First-principles data

1. CuBS2 [I-42d], +2.25% biaxial strain in the (100) plane, other dimensions held: DFT (PBEsol) lowest zone-center optical phonon frequency (negative if imaginary) 100.6 cm-1, mean high-frequency relative permittivity 8.613, zero-frequency electronic refractive index (directional average) 2.935